First-principles data

When a (101)-cut slab of ZrRh₅Al₄ (about 9 Å thick, orientation given in the ordered crystal's axes, with indium in place of the outermost aluminum) is calculated with r²SCAN, the work function is 3.93 eV.